{"compound": "Ga1 In7 S2 Se6", "space_group": "P3m1, #156", "system": "cadmium atom occupying an indium lattice site (site 2 of 7), 1 out of 21", "method": "r2SCAN+rVV10", "substitutional energy [eV]": 0.96}